Calculated properties

amorphous oxide with a metal composition of In:Ga:Zn = 1:1:2, O atom (bonded to 1 Ga and 2 Zn; 3.11 Å from the defect) at an O vacancy (charge 0; the missing O was bonded to 1 In, 1 Ga and 2 Zn; nearest metals Zn at 1.8 Å, Ga at 2.1 Å, In at 2.5 Å, Zn at 2.6 Å and Zn at 2.9 Å) by LAK on r2SCAN geometries (remark: such values missed their lab check; a learned potential made the glass) -> ¹⁷O C_Q 3.95 MHz
amorphous InGaZnO4 (cooled at 270 K/ps), O atom (bonded to 1 In, 1 Ga and 1 Zn; 2.58 Å from the defect) at an O vacancy holding one H (charge +1; as H on metal; the missing O was bonded to 2 In and 2 Zn; nearest metals Zn at 1.8 Å, Zn at 1.8 Å, In at 2.6 Å, In at 2.7 Å and Ga at 2.8 Å) by LAK on r2SCAN geometries (remark: such values missed their lab check; a learned potential made the glass; the sign means little, as η is near 1) -> ¹⁷O C_Q 4.91 MHz
amorphous Ga-Zn oxide (Ga:Zn = 5:1), O atom (bonded to 2 Ga and 2 Zn at 1.85 to 2.38 Å), defect-free, quenched sample 2 by HSE06 on r2SCAN geometries (remark: such values missed their lab check; a learned potential made the glass) -> ¹⁷O C_Q -4.76 MHz
amorphous oxide with a metal composition of In:Ga:Zn = 2:1:2, O atom (bonded to 2 In and 1 Zn; 3.57 Å from the defect) at an O vacancy holding one H (charge +1; as H on metal; the missing O was bonded to 3 In and 1 Zn; nearest metals Zn at 1.8 Å, In at 2.2 Å, In at 2.4 Å, In at 2.6 Å and In at 3.2 Å) by HSE06 on r2SCAN geometries (remark: such values missed their lab check; a learned potential made the glass) -> ¹⁷O C_Q 5.87 MHz
amorphous oxide with a metal composition of In:Ga:Zn = 3:1:2, O atom (bonded to 2 In and 1 Zn; 3.77 Å from the defect) at interstitial H (charge -1; as H on metal; nearest metals Zn at 1.7 Å, Ga at 1.8 Å, In at 2.6 Å, Ga at 3.2 Å and Zn at 3.2 Å) by LAK on r2SCAN geometries (remark: such values missed their lab check; a learned potential made the glass; usually not the lowest form at this charge) -> ¹⁷O C_Q 3.78 MHz
amorphous oxide with a metal composition of In:Ga:Zn = 1:3:6, O atom (bonded to 2 Ga and 1 Zn at 1.84 to 2.12 Å), melt-quench model no. 2, without defects by r2SCAN meta-GGA (remark: such values missed their lab check; a learned potential made the glass) -> ¹⁷O C_Q -4.56 MHz, ηQ 0.15
amorphous indium zinc oxide with an atomic In:Zn ratio of 1:2, O atom (bonded to 2 In and 2 Zn; 3.92 Å from the defect) at interstitial H (charge -1; as a hydroxyl; nearest metals Zn at 2.3 Å, Zn at 2.4 Å, Zn at 2.5 Å, In at 2.8 Å and Zn at 3.0 Å) by r2SCAN meta-GGA (remark: such values missed their lab check; a learned potential made the glass; metals trap two of the electrons, and in HSE06 such forms are almost never as stable as charge +1) -> ¹⁷O C_Q 1.92 MHz, ηQ 0.69
amorphous In-Ga-Zn oxide (In:Ga:Zn = 1:1:4), O atom (bonded to 4 Zn; 3.36 Å from the defect) at an O vacancy holding two H (charge 0; as two H on metals; the missing O was bonded to 4 Zn; nearest metals Zn at 1.9 Å, Zn at 2.0 Å, Zn at 2.1 Å, Zn at 2.1 Å and Zn at 3.7 Å) by HSE06 on r2SCAN geometries (remark: such values missed their lab check; a learned potential made the glass; includes a lasting rearrangement of the glass) -> ¹⁷O C_Q 3.24 MHz
amorphous In-Ga-Zn oxide (In:Ga:Zn = 1:2:1), O atom (bonded to 2 In and 1 Ga; 2.96 Å from the defect) at an O vacancy (charge 0; the missing O was bonded to 1 In, 2 Ga and 1 Zn; nearest metals Ga at 1.6 Å, In at 1.7 Å, Ga at 2.1 Å, Zn at 2.5 Å and Zn at 3.6 Å) by HSE06 on r2SCAN geometries (remark: such values missed their lab check; a learned potential made the glass) -> ¹⁷O C_Q 4.68 MHz
non-crystalline In2O3, O atom (bonded to 3 In; 3.77 Å from the defect) at interstitial H (charge -1; as H on metal; nearest metals In at 1.8 Å, In at 2.3 Å, In at 2.5 Å, In at 2.5 Å and In at 3.2 Å) by r2SCAN meta-GGA (remark: such values missed their lab check; a learned potential made the glass; usually not the lowest form at this charge) -> ¹⁷O C_Q 5.36 MHz, ηQ 0.21
amorphous oxide with a metal composition of In:Ga:Zn = 10:1:1, O atom (bonded to 3 In and 1 Ga; 2.68 Å from the defect) at interstitial H (charge -1; as H on metal; nearest metals In at 1.8 Å, In at 2.0 Å, Ga at 3.2 Å, In at 3.3 Å and Zn at 3.5 Å) by LAK on r2SCAN geometries (remark: such values missed their lab check; a learned potential made the glass; usually not the lowest form at this charge) -> ¹⁷O C_Q 2.84 MHz
amorphous oxide with a metal composition of In:Ga:Zn = 1:3:2, O atom (bonded to 2 In and 1 Ga; 2.90 Å from the defect) at interstitial H (charge -1; as a hydroxyl; nearest metals Ga at 2.4 Å, In at 2.7 Å, In at 2.8 Å, Ga at 3.1 Å and Zn at 3.4 Å) by HSE06 on r2SCAN geometries (remark: such values missed their lab check; a learned potential made the glass; metals trap two of the electrons, and in HSE06 such forms are almost never as stable as charge +1) -> ¹⁷O C_Q 5.78 MHz
amorphous indium zinc oxide with an atomic In:Zn ratio of 5:1, O atom (bonded to 4 In; 3.12 Å from the defect) at an O vacancy (charge 0; the missing O was bonded to 4 In; nearest metals In at 2.0 Å, In at 2.1 Å, In at 2.3 Å, In at 2.4 Å and In at 3.5 Å) by HSE06 on r2SCAN geometries (remark: such values missed their lab check; a learned potential made the glass; it may ionize in a larger cell; the sign means little, as η is near 1) -> ¹⁷O C_Q 1.18 MHz
amorphous oxide with a metal composition of In:Ga:Zn = 2:1:1, O atom (bonded to 3 In and 1 Zn; 3.82 Å from the defect) at an O vacancy (charge +2; the missing O was bonded to 1 In and 2 Ga; nearest metals In at 2.0 Å, Ga at 2.6 Å, Ga at 2.7 Å, Zn at 3.1 Å and Zn at 3.3 Å) by LAK on r2SCAN geometries (remark: such values missed their lab check; a learned potential made the glass; the sign means little, as η is near 1) -> ¹⁷O C_Q 2.33 MHz
amorphous oxide with a metal composition of In:Ga:Zn = 2:3:1, O atom (bonded to 1 In, 1 Ga and 2 Zn at 1.88 to 2.20 Å), melt-quench model no. 2, without defects by r2SCAN with semicore states (remark: such values missed their lab check; a learned potential made the glass) -> ¹⁷O C_Q -3.65 MHz
amorphous In-Zn oxide (In:Zn = 1:3), O atom (bonded to 2 In and 1 Zn; 3.83 Å from the defect) at interstitial H (charge -1; as a hydroxyl; nearest metals Zn at 2.0 Å, Zn at 2.2 Å, Zn at 2.6 Å, In at 2.6 Å and Zn at 2.7 Å) by HSE06 on r2SCAN geometries (remark: such values missed their lab check; a learned potential made the glass; it may ionize in a larger cell; metals trap two of the electrons, and in HSE06 such forms are almost never as stable as charge +1; the sign means little, as η is near 1) -> ¹⁷O C_Q -4.44 MHz
amorphous indium gallium oxide with an atomic In:Ga ratio of 3:1, O atom (neighbours In at 2.04 Å (which has 6 O), In at 2.06 Å (5 O), In at 2.07 Å (3 O); 3.63 Å from the defect) at an O vacancy (charge 0; the missing O was bonded to 4 In; nearest metals In at 1.8 Å, In at 2.2 Å, In at 2.3 Å, In at 2.4 Å and Ga at 3.6 Å) by r2SCAN meta-GGA (remark: such values missed their lab check; a learned potential made the glass) -> ¹⁷O C_Q 4.74 MHz, ηQ 0.58
amorphous In-Ga-Zn oxide (In:Ga:Zn = 5:1:6), O atom (neighbours In at 2.12 Å (which has 4 O), In at 2.19 Å (5 O), In at 2.26 Å (4 O), In at 2.46 Å (5 O); 2.33 Å from the defect) at an O vacancy (charge 0; the missing O was bonded to 4 In; nearest metals In at 1.5 Å, In at 2.1 Å, In at 2.2 Å, In at 2.6 Å and Zn at 3.7 Å) by HSE06 on r2SCAN geometries (remark: such values missed their lab check; a learned potential made the glass) -> ¹⁷O C_Q 3.33 MHz, ηQ 0.22
amorphous indium gallium oxide with an atomic In:Ga ratio of 1:5, O atom (bonded to 3 Ga at 1.84 to 2.00 Å), melt-quench model no. 2, without defects by LAK on r2SCAN geometries (remark: such values missed their lab check; a learned potential made the glass; the sign means little, as η is near 1) -> ¹⁷O C_Q -3.53 MHz
amorphous oxide with a metal composition of In:Ga:Zn = 3:1:1, O atom (bonded to 3 In; 2.83 Å from the defect) at an O vacancy holding one H (charge +1; as H on metal; the missing O was bonded to 2 In, 1 Ga and 1 Zn; nearest metals Ga at 1.9 Å, In at 2.4 Å, In at 2.5 Å, Zn at 2.6 Å and In at 3.4 Å) by LAK on r2SCAN geometries (remark: such values missed their lab check; a learned potential made the glass) -> ¹⁷O C_Q 5.15 MHz
amorphous gallium zinc oxide with an atomic Ga:Zn ratio of 2:1, O atom (bonded to 3 Ga at 1.85 to 1.97 Å), melt-quench model no. 2, without defects by HSE06 on r2SCAN geometries (remark: such values missed their lab check; a learned potential made the glass) -> ¹⁷O C_Q 5.32 MHz
amorphous oxide with a metal composition of In:Ga:Zn = 4:2:3, O atom (bonded to 2 Ga and 2 Zn; 2.84 Å from the defect) at an O vacancy (charge +2; the missing O was bonded to 2 In and 2 Zn; nearest metals Zn at 2.3 Å, In at 2.5 Å, Zn at 2.6 Å, In at 3.1 Å and In at 3.3 Å) by HSE06 on r2SCAN geometries (remark: such values missed their lab check; a learned potential made the glass) -> ¹⁷O C_Q 3.38 MHz
amorphous indium zinc oxide with an atomic In:Zn ratio of 1:5, O atom (bonded to 4 Zn; 3.84 Å from the defect) at interstitial H (charge +1; as a hydroxyl; nearest metals Zn at 2.4 Å, Zn at 2.4 Å, Zn at 2.4 Å, Zn at 2.5 Å and Zn at 2.5 Å) by HSE06 on r2SCAN geometries (remark: such values missed their lab check; a learned potential made the glass) -> ¹⁷O C_Q 2.80 MHz
amorphous indium gallium oxide with an atomic In:Ga ratio of 1:1, O atom (bonded to 1 In and 2 Ga; to 2 In and 2 Ga without the defect; 3.88 Å from the defect) at interstitial H (charge -1; as a hydroxyl; nearest metals In at 2.4 Å, In at 2.5 Å, Ga at 2.8 Å, In at 2.9 Å and In at 3.0 Å) by HSE06 on r2SCAN geometries (remark: such values missed their lab check; a learned potential made the glass; it may ionize in a larger cell; metals trap two of the electrons, and in HSE06 such forms are almost never as stable as charge +1; includes a lasting rearrangement of the glass) -> ¹⁷O C_Q 4.46 MHz
amorphous gallium zinc oxide with an atomic Ga:Zn ratio of 1:2, O atom (bonded to 1 Ga and 2 Zn; to 1 Ga and 3 Zn without the defect; 3.48 Å from the defect) at interstitial H (charge -1; as a hydroxyl; nearest metals Ga at 2.3 Å, Zn at 2.3 Å, Zn at 2.4 Å, Zn at 2.6 Å and Zn at 2.7 Å) by r2SCAN meta-GGA (remark: such values missed their lab check; a learned potential made the glass; metals trap two of the electrons, and in HSE06 such forms are almost never as stable as charge +1; includes a lasting rearrangement of the glass) -> ¹⁷O C_Q 4.93 MHz, ηQ 0.65
amorphous In-Ga-Zn oxide (In:Ga:Zn = 3:2:1), O atom (bonded to 2 In, 1 Ga and 1 Zn; 3.84 Å from the defect) at interstitial H (charge -1; as a hydroxyl; nearest metals Ga at 2.4 Å, Zn at 2.6 Å, In at 2.7 Å, Ga at 2.8 Å and In at 2.9 Å) by LAK on r2SCAN geometries (remark: such values missed their lab check; a learned potential made the glass; it may ionize in a larger cell; metals trap two of the electrons, and in HSE06 such forms are almost never as stable as charge +1) -> ¹⁷O C_Q -1.55 MHz
amorphous In-Ga oxide (In:Ga = 2:1), O atom (bonded to 4 In at 2.17 to 2.22 Å), defect-free, quenched sample 2 by LAK on r2SCAN geometries (remark: such values missed their lab check; a learned potential made the glass) -> ¹⁷O C_Q 1.96 MHz
amorphous oxide with a metal composition of In:Ga:Zn = 1:4:1, O atom (bonded to 2 In and 2 Ga; 3.34 Å from the defect) at interstitial H (charge +1; as a hydroxyl; nearest metals Ga at 2.5 Å, Ga at 2.5 Å, Ga at 2.7 Å, Ga at 2.7 Å and Ga at 2.8 Å) by LAK on r2SCAN geometries (remark: such values missed their lab check; a learned potential made the glass; the sign means little, as η is near 1) -> ¹⁷O C_Q 1.88 MHz
amorphous In-Ga-Zn oxide (In:Ga:Zn = 4:1:1), O atom (bonded to 3 In; 2.77 Å from the defect) at an O vacancy holding one H (charge -1; as H on metal; the missing O was bonded to 3 In and 1 Zn; nearest metals Ga at 1.7 Å, In at 1.7 Å, In at 2.5 Å, In at 2.9 Å and Zn at 3.2 Å) by LAK on r2SCAN geometries (remark: such values missed their lab check; a learned potential made the glass; metals trap two of the electrons, and in HSE06 such forms are almost never as stable as charge +1; the sign means little, as η is near 1) -> ¹⁷O C_Q -3.01 MHz
amorphous oxide with a metal composition of In:Ga:Zn = 2:2:1, O atom (bonded to 1 In, 1 Ga and 1 Zn; 3.15 Å from the defect) at interstitial H (charge -1; as a hydroxyl; nearest metals Ga at 2.3 Å, In at 2.5 Å, In at 2.7 Å, In at 2.9 Å and Zn at 3.2 Å) by LAK on r2SCAN geometries (remark: such values missed their lab check; a learned potential made the glass; metals trap two of the electrons, and in HSE06 such forms are almost never as stable as charge +1) -> ¹⁷O C_Q -5.61 MHz